crystal & symmetry & system & theory & remark & result \\
\hline
Rb4AlGa3O8 & #115 & - & PBE & doubtful & harmonic average of the effective mass of holes over crystal directions 2.567 m₀ \\
Lu2VAsS8 & I-4m2 & - & vdW-DF-C09 & - & harmonic average of the effective mass of holes over crystal directions 1.100 m₀ \\
Be2LaScO5 & #9 & - & PBE & - & harmonic average of the effective mass of holes over crystal directions 1.242 m₀ \\
Cu3TaSe2S2 & Cmm2 & - & rev-vdW-DF2 & - & harmonic average of the effective mass of holes over crystal directions 0.643 m₀ \\
Bi2Sb2SeS3Te2 & Pm & sheet, 2 layers & PBE+D3(BJ) & - & harmonic average of the effective mass of holes over crystal directions 0.516 m₀ \\
Na2NbSbO6 & #146 & - & PBE & doubtful & harmonic average of the effective mass of holes over crystal directions 4.243 m₀ \\
YScIn2N4 & #25 & - & PBE & doubtful & harmonic average of the effective mass of holes over crystal directions 0.698 m₀ \\
SnSiGeO6 & #1 & - & PBEsol & doubtful & harmonic average of the effective mass of holes over crystal directions 3.875 m₀ \\
Ca3ZnO4 & P-43m & - & PBE & doubtful & harmonic average of the effective mass of holes over crystal directions 8.225 m₀ \\
ZrGe2Si3N8 & #12 & - & PBE & doubtful & harmonic average of the effective mass of holes over crystal directions 0.890 m₀ \\
Al3In2P3Sb2 & #8 & - & PBE & doubtful & harmonic average of the effective mass of holes over crystal directions 0.180 m₀ \\
SbBiSeTe2 & #160 & 2D slab, thickness 1 layer & PBE+D3(BJ) & - & harmonic average of the effective mass of holes over crystal directions 0.285 m₀ \\
GaAlSbP & Cm & - & PBE+D3(BJ) & - & harmonic average of the effective mass of holes over crystal directions 0.168 m₀ \\
CdMgMoWO8 & #3 & - & PBE & doubtful & harmonic average of the effective mass of holes over crystal directions 2.499 m₀ \\
HfSi2GeO8 & #2 & - & LDA & - & harmonic average of the effective mass of holes over crystal directions 1.577 m₀; ΔH_mix relative to Si3GeO8 (C2/m) and Hf3GeO8 (C2/m) 67.46 meV atom⁻¹ \\
Hf2SnGeO8 & #71 & - & PBE & - & harmonic average of the effective mass of holes over crystal directions 1.726 m₀; polycrystalline shear modulus in the Voigt-Reuss-Hill approximation 98.76 GPa; Young's modulus E in the Hill approximation 253.6 GPa; Γ-point frequency of the computational cell's topmost phonon branch 759.1 1/cm; ΔH_mix relative to HfSnO4 (Cmmm) and HfGeO4 (Cmmm) 4.354 meV atom⁻¹; Poisson's ratio νH in the Hill approximation 0.284 \\
HfZrS2TeSe & #5 & - & PBEsol & - & harmonic average of the effective mass of holes over crystal directions 1.327 m₀ \\
Y2Ni2SiTe & #160 & - & LDA & - & harmonic average of the effective mass of holes over crystal directions 0.361 m₀; polycrystalline shear modulus in the Voigt-Reuss-Hill approximation 54.05 GPa; Young's modulus E in the Hill approximation 138.4 GPa; elastic constant C11 177.0 GPa; elastic constant C12 66.42 GPa \\
Pt2Pd2Se6TeS & P1 & - & r²SCAN & - & harmonic average of the effective mass of holes over crystal directions 0.585 m₀ \\
W2MoS4Se2 & - & 2D slab & r²SCAN & - & harmonic average of the effective mass of holes over crystal directions 0.459 m₀ \\
Li2CdSiO4 & #20 & - & PBE & doubtful & harmonic average of the effective mass of holes over crystal directions 2.735 m₀ \\
Ge5STe4 & Cm & - & revPBE & - & harmonic average of the effective mass of holes over crystal directions 0.255 m₀ \\
Hg4TeSO8 & #3 & - & rev-vdW-DF2 & - & harmonic average of the effective mass of holes over crystal directions 0.573 m₀; ΔH_mix relative to Hg2SO4 (P2/c) and Hg2TeO4 (P2/c) 7.715 meV atom⁻¹ \\
GaAl3O6 & #8 & - & PBE & - & harmonic average of the effective mass of holes over crystal directions 4.279 m₀ \\
Al4AsPSb2 & #6 & - & PBE & - & harmonic average of the effective mass of holes over crystal directions 0.327 m₀; polycrystalline shear modulus in the Voigt-Reuss-Hill approximation 34.94 GPa; Young's modulus E in the Hill approximation 87.73 GPa; Γ-point frequency of the computational cell's topmost phonon branch 393.5 1/cm; ΔH_mix relative to Al2AsSb (Pmn21) and Al2PSb (Pmn21) 1.748 meV atom⁻¹; Poisson's ratio νH in the Hill approximation 0.255 \\
ScInAlGaO6 & #8 & - & PBEsol & doubtful & harmonic average of the effective mass of holes over crystal directions 2.721 m₀ \\
Cu2InAlO4 & #164 & - & PBEsol & doubtful & harmonic average of the effective mass of holes over crystal directions 2.843 m₀ \\
cation-ordered wurtzite Zn3WN4 & - & - & r²SCAN & - & harmonic average of the effective mass of holes over crystal directions 1.341 m₀ \\
MgZn3Cd2O6 & #8 & - & PBE+D3 & - & harmonic average of the effective mass of holes over crystal directions 0.390 m₀; ΔH_mix relative to MgZn5O6 (Cm) and MgCd5O6 (Cm) 9.500 meV atom⁻¹ \\
YInGa2Al2N6 & #8 & - & PBE & - & harmonic average of the effective mass of holes over crystal directions 1.311 m₀; ΔH_mix relative to InGaAlN3 (Cm) and YGaAlN3 (Cm) 6.239 meV atom⁻¹ \\
Pb3S2Se & P-3m1 & - & RPBE & doubtful & harmonic average of the effective mass of holes over crystal directions 0.106 m₀ \\
Bi4TeS3Se2 & P2/m & - & PBE+D3(BJ) & doubtful & harmonic average of the effective mass of holes over crystal directions 0.201 m₀ \\